Relaxed structures from a DFT study of Co on Mo's site beside a vacancy of Se in free-standing monolayer 2H-MoSe2

They can include metastable forms and reference structures, such as a clean host or a free molecule. Learned potentials proposed many of the starting structures, and made any amorphous part.

A slab (CoMo35Se71, charge -1, net moment 4 μB), relaxed in r2SCAN+rVV10:
107
Lattice="19.822 0 0 -9.911 17.1663 0 0 0 19" pbc="T T F"
Se 3.347 1.914 7.805
Se 16.474 1.913 7.805
Se -1.651 4.814 7.812
Se 1.649 4.813 7.813
Se -6.576 13.32 7.837
Se 6.575 13.32 7.836
Se 9.91 13.329 7.841
Se -8.223 16.169 7.798
Se -4.926 16.198 7.842
Se 4.924 16.198 7.841
Se 8.222 16.169 7.798
Se 6.624 1.911 7.873
Se 9.91 1.909 7.886
Se 13.197 1.911 7.872
Se 4.955 4.778 7.886
Se 8.26 4.769 7.89
Se 11.56 4.769 7.89
Se 14.865 4.779 7.885
Se -3.307 7.646 7.874
Se -0.001 7.634 7.889
Se 3.305 7.645 7.874
Se 6.606 7.628 7.887
Se 9.91 7.626 7.891
Se 13.215 7.629 7.887
Se -4.948 10.484 7.88
Se -1.648 10.492 7.879
Se 1.647 10.492 7.879
Se 4.947 10.484 7.88
Se 8.252 10.48 7.876
Se 11.568 10.48 7.876
Se -3.289 13.342 7.87
Se -0.001 13.349 7.878
Se 3.287 13.342 7.87
Se -1.644 16.211 7.875
Se 1.642 16.211 7.874
Se -0.001 1.673 8.328
Co 9.91 16.66 9.303
Mo 3.346 0.019 9.475
Mo 16.474 0.019 9.475
Mo 4.962 2.849 9.523
Mo 14.858 2.849 9.522
Mo 1.79 2.95 9.471
Mo 8.26 2.857 9.543
Mo 11.56 2.857 9.543
Mo 18.031 2.952 9.471
Mo -3.29 5.743 9.525
Mo -0.001 5.706 9.524
Mo 3.289 5.743 9.525
Mo 6.607 5.723 9.543
Mo 9.91 5.72 9.548
Mo 13.213 5.723 9.543
Mo -4.954 8.586 9.541
Mo -1.658 8.592 9.538
Mo 1.656 8.592 9.538
Mo 4.952 8.586 9.542
Mo 8.256 8.584 9.542
Mo 11.565 8.584 9.542
Mo -6.601 11.446 9.528
Mo -3.299 11.444 9.536
Mo -0.001 11.446 9.539
Mo 3.297 11.444 9.536
Mo 6.599 11.445 9.528
Mo 9.91 11.441 9.518
Mo -8.221 14.288 9.47
Mo -4.953 14.295 9.511
Mo -1.649 14.305 9.533
Mo 1.648 14.305 9.533
Mo 4.951 14.295 9.511
Mo 8.22 14.288 9.47
Mo -3.3 17.163 9.524
Mo -0.001 17.164 9.538
Mo 3.298 17.163 9.523
Se -8.349 16.301 11.013
Se 8.348 16.301 11.012
Se 9.91 13.383 11.133
Se 3.273 1.875 11.183
Se 6.6 1.9 11.19
Se 9.91 1.902 11.2
Se 13.221 1.9 11.19
Se 16.548 1.875 11.182
Se -1.643 4.751 11.197
Se 1.641 4.75 11.197
Se 4.939 4.762 11.178
Se 8.254 4.765 11.202
Se 11.566 4.765 11.202
Se 14.881 4.762 11.178
Se -3.301 7.632 11.197
Se -0.001 7.62 11.18
Se 3.3 7.632 11.197
Se 6.604 7.631 11.2
Se 9.91 7.633 11.199
Se 13.216 7.631 11.2
Se -4.956 10.497 11.193
Se -1.651 10.494 11.198
Se 1.65 10.494 11.198
Se 4.954 10.497 11.193
Se 8.26 10.504 11.186
Se 11.56 10.504 11.186
Se -6.615 13.369 11.173
Se -3.308 13.356 11.184
Se -0.001 13.355 11.193
Se 3.307 13.356 11.183
Se 6.613 13.369 11.173
Se -4.97 16.206 11.162
Se -1.658 16.212 11.19
Se 1.657 16.212 11.19
Se 4.969 16.206 11.161

A slab (CoMo35Se71, charge -1, net moment 2 μB), relaxed in HSE06:
107
Lattice="19.6876 0 0 -9.8438 17.05 0 0 0 19" pbc="T T F"
Se 3.334 1.886 7.809
Se 16.384 1.857 7.822
Se -1.656 4.781 7.796
Se 1.663 4.759 7.814
Se -3.288 7.609 7.84
Se 3.285 7.605 7.835
Se 6.565 7.58 7.85
Se -4.918 10.424 7.849
Se -1.637 10.421 7.846
Se 1.633 10.42 7.846
Se 4.909 10.411 7.847
Se -6.544 13.249 7.834
Se 3.265 13.248 7.849
Se 6.526 13.222 7.833
Se -0.002 13.257 7.848
Se -4.894 16.09 7.839
Se -1.629 16.097 7.846
Se 1.633 16.097 7.848
Se 4.884 16.073 7.842
Se 6.586 1.892 7.852
Se 9.849 1.892 7.85
Se 13.119 1.893 7.851
Se 8.209 4.737 7.85
Se 11.486 4.736 7.851
Se 14.771 4.747 7.864
Se 4.923 4.753 7.868
Se 0.003 7.565 7.871
Se 9.845 7.578 7.853
Se 13.125 7.581 7.85
Se 8.199 10.415 7.851
Se 11.488 10.419 7.853
Se -3.274 13.258 7.852
Se 9.843 13.252 7.862
Se -8.221 16.125 7.915
Se 8.154 16.064 7.879
Mo 3.373 0.035 9.5
Se 0.007 1.516 9.5
Mo 4.95 2.835 9.5
Mo 8.218 2.842 9.501
Mo 11.484 2.839 9.501
Mo 14.755 2.834 9.501
Mo 1.857 2.956 9.5
Mo 17.85 3.008 9.5
Mo -0.002 5.644 9.5
Mo -3.278 5.738 9.5
Mo 3.273 5.743 9.5
Mo 6.575 5.692 9.5
Mo 9.847 5.682 9.501
Mo 13.121 5.689 9.501
Mo -4.923 8.536 9.5
Mo -1.65 8.536 9.5
Mo 1.654 8.536 9.5
Mo 4.918 8.528 9.5
Mo 8.202 8.525 9.5
Mo 11.487 8.526 9.5
Mo 6.543 11.349 9.5
Mo -6.552 11.367 9.5
Mo -3.273 11.365 9.5
Mo -0.002 11.365 9.5
Mo 3.269 11.359 9.5
Mo 9.841 11.355 9.5
Mo 8.133 14.145 9.5
Mo -8.152 14.173 9.5
Mo -4.918 14.198 9.5
Mo -1.633 14.207 9.5
Mo 1.633 14.203 9.5
Mo 4.903 14.183 9.5
Co 9.787 16.331 9.5
Mo -3.258 17.038 9.5
Mo 0.003 17.045 9.501
Mo 3.267 17.04 9.501
Mo 6.48 17.031 9.501
Se 6.585 1.891 11.149
Se 14.771 4.748 11.137
Se 4.923 4.753 11.132
Se 0.003 7.565 11.128
Se 9.845 7.578 11.148
Se 8.199 10.415 11.149
Se 11.488 10.419 11.148
Se -3.274 13.258 11.148
Se 9.844 13.252 11.137
Se -8.221 16.125 11.085
Se 8.154 16.064 11.122
Se 3.334 1.886 11.191
Se 9.849 1.892 11.152
Se 13.119 1.893 11.151
Se 16.384 1.857 11.179
Se 8.208 4.737 11.151
Se 11.486 4.736 11.15
Se -1.655 4.781 11.204
Se 1.663 4.759 11.185
Se -3.288 7.609 11.16
Se 3.285 7.604 11.164
Se 6.565 7.58 11.15
Se 13.125 7.582 11.15
Se -4.918 10.425 11.151
Se -1.637 10.421 11.154
Se 1.633 10.419 11.154
Se 4.909 10.411 11.153
Se -6.544 13.249 11.166
Se 3.264 13.248 11.152
Se 6.526 13.222 11.167
Se -0.002 13.257 11.152
Se -4.894 16.09 11.161
Se -1.63 16.097 11.155
Se 1.633 16.096 11.153
Se 4.884 16.073 11.159

A slab (CoMo35Se71, charge -1), relaxed in HSE06:
107
Lattice="19.6876 0 0 -9.8438 17.05 0 0 0 19" pbc="T T F"
Se 3.319 1.883 7.819
Se 6.577 1.89 7.839
Se 9.844 1.891 7.83
Se 13.111 1.89 7.839
Se 16.369 1.883 7.819
Se -1.65 4.717 7.803
Se 1.649 4.717 7.803
Se 8.209 4.741 7.823
Se 11.479 4.741 7.823
Se 4.933 4.751 7.829
Se 14.754 4.751 7.829
Se 0 7.543 7.839
Se -3.282 7.59 7.811
Se 3.282 7.59 7.811
Se 6.567 7.592 7.824
Se 9.844 7.593 7.83
Se 13.12 7.592 7.824
Se -4.914 10.422 7.833
Se -1.636 10.412 7.828
Se 1.636 10.412 7.828
Se 4.914 10.422 7.833
Se 8.205 10.441 7.846
Se 11.483 10.441 7.846
Se -6.545 13.258 7.843
Se -3.277 13.258 7.846
Se 0 13.254 7.835
Se 3.277 13.258 7.846
Se 6.544 13.258 7.843
Se -1.636 16.095 7.835
Se 1.636 16.095 7.835
Se 9.844 13.296 7.905
Se -4.914 16.097 7.856
Se 4.913 16.097 7.856
Se -8.24 16.153 8.007
Se 8.239 16.153 8.007
Mo 3.38 0.064 9.536
Mo 16.307 0.064 9.537
Mo 8.211 2.849 9.478
Mo 11.476 2.849 9.478
Mo 1.773 2.876 9.476
Mo 4.94 2.856 9.482
Mo 14.747 2.856 9.482
Mo 17.915 2.876 9.476
Mo 0 5.623 9.471
Mo -3.28 5.711 9.461
Mo 3.28 5.711 9.461
Mo 6.574 5.698 9.471
Mo 9.844 5.691 9.474
Mo 13.113 5.698 9.471
Mo -4.915 8.523 9.475
Mo -1.645 8.515 9.474
Mo 1.645 8.515 9.474
Mo 4.915 8.523 9.475
Mo 8.201 8.535 9.48
Mo 11.487 8.535 9.48
Mo -6.541 11.361 9.494
Mo -3.268 11.355 9.485
Mo 0 11.355 9.481
Mo 3.268 11.355 9.485
Mo 6.541 11.36 9.495
Mo 9.844 11.367 9.508
Mo -8.116 14.17 9.545
Mo -4.911 14.194 9.507
Mo -1.631 14.203 9.489
Mo 1.631 14.203 9.489
Mo 4.91 14.194 9.508
Mo 8.116 14.169 9.545
Mo -3.26 17.039 9.494
Mo 0 17.046 9.484
Mo 3.26 17.039 9.494
Co 9.843 16.271 9.669
Se 0 1.433 10.087
Se 6.58 1.905 11.13
Se 9.844 1.899 11.129
Se 13.107 1.905 11.13
Se -1.668 4.71 11.131
Se 1.668 4.71 11.131
Se 8.207 4.746 11.124
Se 11.48 4.746 11.124
Se 4.93 4.764 11.112
Se 14.758 4.764 11.112
Se 0 7.539 11.107
Se -3.28 7.579 11.128
Se 3.28 7.579 11.128
Se 6.563 7.584 11.125
Se 9.844 7.584 11.124
Se 13.125 7.584 11.125
Se -4.904 10.403 11.135
Se -1.632 10.401 11.132
Se 1.632 10.401 11.132
Se 4.904 10.403 11.135
Se 8.194 10.417 11.141
Se 11.493 10.417 11.141
Se -3.26 13.245 11.141
Se 0 13.246 11.137
Se 3.26 13.245 11.141
Se -1.625 16.097 11.142
Se 1.625 16.097 11.142
Se 3.327 1.923 11.176
Se 16.361 1.923 11.176
Se -6.509 13.217 11.185
Se 6.508 13.217 11.185
Se 9.844 13.252 11.161
Se -8.116 16.057 11.197
Se -4.873 16.093 11.169
Se 4.873 16.093 11.17
Se 8.115 16.056 11.197

A slab (CoMo35Se71, charge -1, net moment 2 μB), relaxed in HSE06:
107
Lattice="19.6876 0 0 -9.8438 17.05 0 0 0 19" pbc="T T F"
Se 3.314 1.91 7.821
Se 16.376 1.9 7.822
Se -1.642 4.794 7.803
Se -8.153 16.073 7.806
Se -4.864 16.082 7.828
Se 8.129 16.052 7.796
Se 6.578 1.902 7.877
Se 9.845 1.898 7.894
Se 13.109 1.896 7.879
Se 1.652 4.743 7.851
Se 4.925 4.75 7.897
Se 8.204 4.743 7.901
Se 11.482 4.741 7.899
Se 14.764 4.748 7.89
Se -3.286 7.599 7.885
Se 0.005 7.579 7.901
Se 3.28 7.577 7.899
Se 6.561 7.58 7.904
Se 9.843 7.581 7.905
Se 13.123 7.583 7.897
Se -4.917 10.418 7.892
Se -1.636 10.418 7.891
Se 1.637 10.412 7.897
Se 4.91 10.403 7.9
Se 8.197 10.414 7.892
Se 11.488 10.418 7.89
Se -6.53 13.238 7.851
Se -3.264 13.249 7.882
Se 3.26 13.243 7.885
Se 6.518 13.221 7.85
Se 0.001 13.251 7.89
Se 9.845 13.253 7.857
Se -1.621 16.097 7.879
Se 1.629 16.096 7.884
Se 4.875 16.08 7.852
Se -0.01 1.69 8.163
Co 9.811 16.558 9.311
Mo 3.366 0.022 9.453
Mo 16.353 0 9.473
Mo 4.929 2.84 9.519
Mo 8.205 2.842 9.542
Mo 11.485 2.841 9.543
Mo 14.761 2.835 9.516
Mo 1.683 2.873 9.453
Mo 17.966 2.954 9.453
Mo -3.267 5.704 9.523
Mo -0.004 5.658 9.526
Mo 3.263 5.684 9.545
Mo 13.125 5.689 9.543
Mo -4.922 8.531 9.545
Mo -1.645 8.529 9.541
Mo 1.645 8.524 9.549
Mo 11.486 8.532 9.547
Mo -6.556 11.375 9.534
Mo -3.275 11.365 9.54
Mo -0.001 11.362 9.546
Mo 3.272 11.359 9.547
Mo 6.551 11.362 9.538
Mo 9.843 11.373 9.525
Mo -8.159 14.21 9.474
Mo -4.912 14.207 9.512
Mo -1.635 14.207 9.536
Mo 1.635 14.204 9.539
Mo 4.907 14.194 9.518
Mo 8.149 14.187 9.476
Mo -3.265 17.043 9.517
Mo 0.002 17.047 9.538
Mo 3.269 17.045 9.526
Mo 6.564 5.689 9.551
Mo 9.845 5.685 9.552
Mo 4.916 8.517 9.555
Mo 8.201 8.53 9.551
Se -8.275 16.225 10.992
Se 8.259 16.181 11.02
Se 3.237 1.898 11.145
Se 16.458 1.875 11.145
Se 9.846 13.31 11.128
Se 6.556 1.885 11.176
Se 9.845 1.892 11.191
Se 13.138 1.89 11.181
Se -1.627 4.725 11.193
Se 1.608 4.687 11.179
Se 4.912 4.725 11.181
Se 8.202 4.733 11.198
Se 11.491 4.735 11.196
Se 14.782 4.73 11.169
Se -3.28 7.578 11.19
Se -0.003 7.558 11.178
Se 3.273 7.565 11.204
Se 6.563 7.579 11.204
Se 9.846 7.584 11.198
Se 13.127 7.581 11.196
Se -4.923 10.429 11.19
Se -1.641 10.417 11.196
Se 1.636 10.415 11.201
Se 4.918 10.419 11.196
Se 8.207 10.438 11.188
Se 11.482 10.44 11.184
Se -6.566 13.291 11.168
Se -3.284 13.267 11.179
Se -0.002 13.26 11.191
Se 3.279 13.261 11.186
Se 6.557 13.273 11.175
Se -4.921 16.108 11.159
Se -1.641 16.103 11.183
Se 1.642 16.101 11.187
Se 4.923 16.096 11.16

A slab (CoMo35Se71, charge -1, net moment 4 μB), relaxed in HSE06:
107
Lattice="19.6876 0 0 -9.8438 17.05 0 0 0 19" pbc="T T F"
Se 9.841 1.891 7.848
Se 13.124 1.894 7.849
Se 16.408 1.858 7.836
Se -1.654 4.809 7.792
Se 1.654 4.842 7.771
Se -3.289 7.616 7.838
Se 3.291 7.626 7.836
Se 6.561 7.573 7.849
Se 13.124 7.573 7.849
Se -4.914 10.417 7.846
Se -1.633 10.431 7.843
Se 1.638 10.434 7.843
Se 4.916 10.42 7.844
Se -6.537 13.228 7.841
Se -3.263 13.248 7.848
Se 6.539 13.225 7.837
Se 0.004 13.264 7.846
Se 3.272 13.255 7.847
Se -4.869 16.059 7.814
Se -1.629 16.1 7.85
Se 1.639 16.102 7.848
Se 4.892 16.075 7.839
Se 3.25 1.853 7.865
Se 6.556 1.888 7.85
Se 4.906 4.74 7.865
Se 8.197 4.728 7.851
Se 11.483 4.73 7.85
Se 14.774 4.744 7.864
Se -0.002 7.601 7.866
Se 9.842 7.567 7.851
Se 8.198 10.403 7.851
Se 11.489 10.404 7.852
Se 9.843 13.226 7.853
Se -8.196 16.076 7.904
Se 8.171 16.063 7.878
Mo 9.85 -0.002 9.499
Se 0.023 1.576 9.504
Mo 4.925 2.828 9.5
Mo 8.201 2.831 9.499
Mo 11.481 2.835 9.499
Mo 14.76 2.831 9.5
Mo 17.867 3.048 9.5
Mo 1.801 3.116 9.501
Mo -3.278 5.747 9.5
Mo -0.001 5.69 9.5
Mo 6.559 5.683 9.499
Mo 9.841 5.673 9.499
Mo 13.122 5.682 9.499
Mo 3.274 5.761 9.5
Mo -4.924 8.533 9.499
Mo 4.925 8.539 9.499
Mo 8.199 8.512 9.499
Mo 11.485 8.512 9.499
Mo -1.653 8.553 9.499
Mo 1.654 8.555 9.499
Mo -6.546 11.348 9.5
Mo 6.547 11.348 9.5
Mo 9.842 11.339 9.5
Mo -3.27 11.361 9.499
Mo 0.003 11.375 9.499
Mo 3.276 11.368 9.499
Mo 8.16 14.133 9.5
Mo 11.522 14.134 9.501
Mo -4.897 14.186 9.5
Mo -1.629 14.204 9.5
Mo 1.639 14.208 9.499
Mo 4.91 14.189 9.5
Co 9.814 16.348 9.502
Mo -6.454 16.956 9.501
Mo -3.271 17.035 9.5
Mo 3.276 17.043 9.5
Mo 6.498 17.005 9.5
Se 3.251 1.854 11.135
Se 6.557 1.888 11.149
Se 13.123 1.894 11.15
Se 4.907 4.741 11.134
Se 8.197 4.728 11.147
Se 11.483 4.73 11.148
Se 14.773 4.744 11.135
Se -0.001 7.601 11.133
Se 9.842 7.566 11.148
Se 13.124 7.573 11.149
Se 8.198 10.402 11.148
Se 11.489 10.403 11.147
Se 9.843 13.226 11.148
Se -8.195 16.075 11.098
Se -1.629 16.099 11.149
Se 8.17 16.062 11.124
Se 9.841 1.891 11.15
Se 16.407 1.858 11.164
Se -1.654 4.81 11.208
Se 1.654 4.843 11.229
Se -3.289 7.616 11.161
Se 3.291 7.626 11.162
Se 6.561 7.573 11.15
Se -4.913 10.417 11.153
Se -1.633 10.431 11.156
Se 1.638 10.434 11.155
Se 4.916 10.42 11.155
Se -6.537 13.227 11.159
Se -3.263 13.248 11.151
Se 6.538 13.225 11.163
Se 0.004 13.264 11.153
Se 3.272 13.255 11.152
Se -4.868 16.059 11.186
Se 1.639 16.102 11.151
Se 4.892 16.075 11.161

A slab (CoMo35Se71, charge -1, net moment 4 μB), relaxed in HSE06:
107
Lattice="19.6876 0 0 -9.8438 17.05 0 0 0 19" pbc="T T F"
Se 3.327 1.895 7.819
Se 16.361 1.895 7.818
Se -1.639 4.791 7.82
Se 1.639 4.79 7.821
Se -6.529 13.228 7.849
Se 6.529 13.228 7.849
Se 9.844 13.239 7.849
Se -8.148 16.057 7.803
Se -4.878 16.082 7.849
Se 4.877 16.081 7.849
Se 8.148 16.058 7.803
Se 6.582 1.896 7.881
Se 9.844 1.894 7.894
Se 13.105 1.896 7.881
Se 4.922 4.747 7.895
Se 8.205 4.737 7.898
Se 11.482 4.737 7.898
Se 14.765 4.747 7.894
Se -3.284 7.596 7.886
Se 0 7.584 7.903
Se 3.283 7.596 7.886
Se 6.562 7.578 7.896
Se 9.844 7.575 7.899
Se 13.126 7.578 7.896
Se -4.913 10.413 7.89
Se -1.636 10.42 7.892
Se 1.636 10.419 7.892
Se 4.913 10.413 7.89
Se 8.196 10.41 7.885
Se 11.491 10.41 7.885
Se -3.264 13.248 7.882
Se 3.263 13.248 7.882
Se 0 13.255 7.891
Se -1.628 16.097 7.885
Se 1.627 16.097 7.884
Se 0 1.674 8.28
Co 9.844 16.541 9.302
Mo 3.341 0.005 9.477
Mo 16.346 0.005 9.477
Mo 4.934 2.83 9.523
Mo 8.206 2.839 9.544
Mo 11.481 2.839 9.544
Mo 14.754 2.83 9.522
Mo 1.772 2.936 9.469
Mo 17.916 2.937 9.468
Mo -3.27 5.706 9.527
Mo -0.001 5.671 9.531
Mo 3.269 5.706 9.528
Mo 6.564 5.685 9.544
Mo 9.844 5.682 9.549
Mo 13.123 5.685 9.544
Mo -4.921 8.528 9.545
Mo -1.647 8.534 9.544
Mo 1.646 8.533 9.544
Mo 4.92 8.528 9.545
Mo 8.201 8.526 9.544
Mo 11.486 8.526 9.544
Mo -6.554 11.366 9.531
Mo -3.275 11.364 9.541
Mo 0 11.366 9.546
Mo 3.275 11.364 9.541
Mo 6.554 11.365 9.531
Mo 9.844 11.364 9.519
Mo -8.167 14.186 9.472
Mo -4.913 14.198 9.515
Mo -1.636 14.206 9.538
Mo 1.636 14.206 9.538
Mo 4.913 14.197 9.515
Mo 8.167 14.186 9.472
Mo -3.27 17.044 9.527
Mo 0 17.046 9.541
Mo 3.269 17.044 9.526
Se -8.276 16.188 11.012
Se 8.276 16.188 11.011
Se 9.844 13.292 11.129
Se 3.258 1.861 11.17
Se 6.559 1.887 11.184
Se 9.844 1.89 11.194
Se 13.129 1.887 11.184
Se 16.429 1.861 11.169
Se -1.635 4.723 11.195
Se 1.634 4.723 11.195
Se 4.908 4.73 11.172
Se 8.2 4.733 11.196
Se 11.487 4.733 11.196
Se 14.779 4.73 11.171
Se -3.281 7.58 11.194
Se 0 7.569 11.18
Se 3.28 7.58 11.195
Se 6.562 7.579 11.195
Se 9.844 7.582 11.194
Se 13.126 7.578 11.195
Se -4.922 10.425 11.19
Se -1.64 10.421 11.197
Se 1.64 10.421 11.197
Se 4.922 10.425 11.19
Se 8.205 10.432 11.181
Se 11.482 10.432 11.18
Se -6.568 13.277 11.168
Se -3.284 13.263 11.182
Se 0 13.262 11.192
Se 3.284 13.263 11.182
Se 6.568 13.277 11.168
Se -4.924 16.092 11.162
Se -1.643 16.101 11.188
Se 1.642 16.101 11.188
Se 4.924 16.092 11.162

A slab (CoMo35Se71, charge -1), relaxed in HSE06:
107
Lattice="19.6876 0 0 -9.8438 17.05 0 0 0 19" pbc="T T F"
Se 3.323 1.909 7.815
Se 16.363 1.909 7.816
Se -1.656 4.736 7.846
Se 1.653 4.736 7.846
Se -6.526 13.227 7.85
Se 6.523 13.227 7.85
Se -8.132 16.061 7.799
Se -4.863 16.076 7.826
Se 4.861 16.076 7.826
Se 8.13 16.061 7.799
Se 6.578 1.901 7.872
Se 9.843 1.897 7.885
Se 13.107 1.901 7.872
Se 8.205 4.746 7.896
Se 11.48 4.746 7.896
Se 4.93 4.751 7.888
Se 14.755 4.751 7.888
Se -3.283 7.574 7.894
Se -0.001 7.563 7.896
Se 3.281 7.574 7.894
Se 6.563 7.584 7.9
Se 9.843 7.585 7.904
Se 13.122 7.584 7.9
Se -4.914 10.404 7.895
Se -1.637 10.403 7.892
Se 1.635 10.403 7.892
Se 4.912 10.404 7.894
Se 8.199 10.419 7.892
Se 11.487 10.419 7.892
Se -3.263 13.238 7.878
Se -0.001 13.242 7.883
Se 3.261 13.238 7.878
Se 9.843 13.259 7.861
Se -1.624 16.091 7.871
Se 1.622 16.091 7.871
Se -0.001 1.648 8.169
Co 9.842 16.518 9.32
Mo 3.372 0.025 9.449
Mo 16.313 0.025 9.449
Mo 1.684 2.861 9.445
Mo 18.001 2.861 9.445
Mo 4.93 2.845 9.514
Mo 8.205 2.843 9.535
Mo 11.481 2.843 9.535
Mo 14.755 2.845 9.514
Mo -0.001 5.646 9.526
Mo -3.271 5.678 9.538
Mo 3.269 5.678 9.538
Mo 6.564 5.691 9.546
Mo 9.843 5.688 9.549
Mo 13.121 5.691 9.546
Mo -4.919 8.518 9.55
Mo -1.642 8.512 9.544
Mo 1.64 8.512 9.544
Mo 4.917 8.518 9.55
Mo 8.2 8.533 9.55
Mo -6.553 11.366 9.536
Mo -3.273 11.355 9.54
Mo -0.001 11.353 9.541
Mo 3.271 11.355 9.54
Mo 6.55 11.366 9.536
Mo 9.843 11.377 9.528
Mo -8.148 14.202 9.477
Mo -4.908 14.199 9.51
Mo -1.634 14.2 9.529
Mo 1.632 14.2 9.529
Mo 4.905 14.199 9.51
Mo 8.146 14.202 9.477
Mo -3.264 17.039 9.51
Mo -0.001 17.044 9.528
Mo 3.262 17.039 9.51
Mo 11.485 8.533 9.55
Se -8.247 16.208 11
Se 8.244 16.208 11
Se 3.244 1.895 11.138
Se 16.442 1.895 11.138
Se 9.843 13.32 11.129
Se 6.557 1.884 11.168
Se 9.843 1.889 11.182
Se 13.128 1.884 11.168
Se -1.621 4.676 11.172
Se 1.618 4.675 11.172
Se 4.916 4.726 11.178
Se 8.201 4.732 11.193
Se 11.485 4.732 11.193
Se 14.769 4.726 11.178
Se -0.001 7.542 11.18
Se -3.276 7.56 11.196
Se 3.274 7.56 11.196
Se 6.561 7.58 11.201
Se 9.843 7.585 11.199
Se 13.124 7.58 11.201
Se -4.919 10.42 11.192
Se -1.639 10.407 11.194
Se 1.636 10.407 11.194
Se 4.916 10.419 11.192
Se 8.205 10.442 11.187
Se 11.48 10.442 11.187
Se -6.557 13.281 11.17
Se -3.28 13.26 11.176
Se -0.001 13.255 11.184
Se 3.278 13.26 11.176
Se 6.555 13.281 11.17
Se -4.916 16.104 11.152
Se -1.64 16.098 11.175
Se 1.638 16.098 11.175
Se 4.913 16.104 11.152

A slab (CoMo35Se71, charge -2, net moment 1 μB), relaxed in r2SCAN+rVV10:
107
Lattice="19.822 0 0 -9.911 17.1663 0 0 0 19" pbc="T T F"
Se 3.369 1.896 7.788
Se 6.633 1.902 7.845
Se 9.911 1.903 7.844
Se 13.189 1.902 7.846
Se 16.453 1.894 7.791
Se -1.67 4.758 7.815
Se 1.669 4.756 7.815
Se 8.263 4.774 7.844
Se 11.559 4.774 7.844
Se -3.305 7.646 7.831
Se 3.303 7.646 7.83
Se 6.608 7.641 7.844
Se 9.911 7.642 7.848
Se 13.213 7.64 7.845
Se -4.946 10.49 7.843
Se -1.645 10.481 7.84
Se 1.644 10.481 7.84
Se 4.945 10.49 7.843
Se 8.256 10.506 7.848
Se 11.565 10.506 7.847
Se -6.576 13.339 7.823
Se -3.289 13.341 7.845
Se -0.001 13.339 7.842
Se 3.288 13.341 7.845
Se 6.574 13.339 7.824
Se -4.917 16.196 7.831
Se -1.639 16.201 7.838
Se 1.638 16.201 7.839
Se 4.915 16.196 7.832
Se 4.958 4.784 7.859
Se 14.864 4.784 7.861
Se -0.001 7.594 7.865
Se 9.91 13.376 7.866
Se -8.243 16.239 7.908
Se 8.24 16.238 7.908
Mo 3.425 0.057 9.5
Mo 16.395 0.053 9.502
Se -0.001 1.492 9.5
Mo 1.886 2.926 9.499
Mo 4.986 2.854 9.499
Mo 8.271 2.863 9.5
Mo 11.55 2.863 9.501
Mo 14.835 2.853 9.501
Mo 17.934 2.931 9.501
Mo 0 5.658 9.499
Mo 6.618 5.736 9.5
Mo 9.911 5.729 9.5
Mo 13.203 5.736 9.5
Mo -3.293 5.769 9.5
Mo 3.293 5.768 9.499
Mo -4.949 8.589 9.5
Mo -1.661 8.581 9.5
Mo 1.66 8.581 9.499
Mo 4.948 8.588 9.5
Mo 8.256 8.597 9.5
Mo 11.565 8.597 9.501
Mo -6.589 11.448 9.501
Mo -3.29 11.435 9.5
Mo -0.001 11.434 9.5
Mo 3.288 11.435 9.5
Mo 6.588 11.447 9.501
Mo 9.911 11.454 9.501
Mo -8.174 14.284 9.501
Mo -4.94 14.289 9.5
Mo -1.641 14.297 9.5
Mo 1.639 14.297 9.501
Mo 4.938 14.289 9.501
Mo 8.172 14.283 9.501
Co 9.909 16.419 9.5
Mo -3.275 17.148 9.5
Mo 3.273 17.148 9.501
Mo -0.001 17.155 9.501
Se 4.958 4.784 11.139
Se 14.864 4.784 11.14
Se 0 7.594 11.134
Se 9.911 13.376 11.136
Se -8.243 16.24 11.093
Se 8.241 16.238 11.094
Se 3.369 1.896 11.21
Se 6.632 1.903 11.155
Se 9.91 1.903 11.157
Se 13.188 1.902 11.156
Se 16.453 1.895 11.212
Se -1.669 4.759 11.185
Se 1.669 4.757 11.183
Se 8.262 4.774 11.156
Se 11.559 4.774 11.156
Se -3.304 7.646 11.169
Se 3.303 7.645 11.168
Se 6.608 7.64 11.155
Se 9.911 7.642 11.153
Se 13.213 7.64 11.156
Se -4.946 10.49 11.158
Se -1.645 10.48 11.16
Se 1.643 10.48 11.16
Se 4.944 10.489 11.158
Se 8.256 10.506 11.154
Se 11.565 10.506 11.154
Se -6.576 13.34 11.178
Se -3.289 13.341 11.156
Se -0.001 13.339 11.159
Se 3.287 13.34 11.156
Se 6.574 13.338 11.179
Se -4.917 16.197 11.169
Se -1.64 16.201 11.162
Se 1.637 16.2 11.163
Se 4.915 16.195 11.171
